[rev-vdW-DF2] CH3F on Al-terminated Ni2Al3(10-11): shortest F-Al distance (adsorbate F, surface Al) = 2.16 Å, longest C-H bond length in the adsorbate = 1.10 Å, carbon–fluorine bond length in the adsorbate = 1.44 Å